| Crystal | Space group | Theory | Result |
|---|---|---|---|
| orthorhombic Mn2FeNi | Pmm2, no. 25 | GGA-PBEsol | lowest optical phonon at the zone centre (negative if imaginary) 148.3 cm⁻¹ |
| In4GaAs4Sb | R3m | SevenNet-l3i5 (machine-learned potential) | bulk modulus 46 GPa |